Computed values

Task: estimate the r2SCAN result for tetragonal Ti2Au2In (P4/mbm).
Answer: bulk modulus K 129 GPa

Q: What does r²SCAN+U give for monoclinic Li2UPuBr8 (P2/m)?
A: The conduction-band effective mass along b is 37 mₑ.

Task: estimate the HSE06 result for trigonal YAgMnCl6 (P-31c).
Answer: calculated VBM–CBM gap 4.56 eV

Q: What does r²SCAN+rVV10 give for C10H20N6NiO8S2 (P-1)?
A: The electron effective mass is 7.60 mₑ.

Task: estimate the r2SCAN result for orthorhombic Zr2RhGe (Pmc2_1).
Answer: number of electrons in occupied 4p states per Ge atom 3.1 and occupied Ge 4p band centre relative to EF -3.20 eV

Task: estimate the r2SCAN result for monoclinic CoNi2 (Pm).
Answer: mean Bader basin volume V_Bader of Co 10.4 Å^3 and mean Bader basin volume V_Bader of Ni 10.7 Å^3

Q: What does r²SCAN+U give for SrCo(PO4)2 (C2/m)?
A: The mean Bader basin volume V_Bader of Sr is 17.3 Å^3, the mean Bader basin volume V_Bader of Co is 6.5 Å^3, the mean Bader basin volume V_Bader of P is 2.8 Å^3 and the mean Bader basin volume V_Bader of O is 14.1 Å^3.

Q: What does HSE06 give for monoclinic Mn4(C2O4)(PO4)2·2H2O (P2_1/c)?
A: The calculated VBM–CBM gap is 3.68 eV.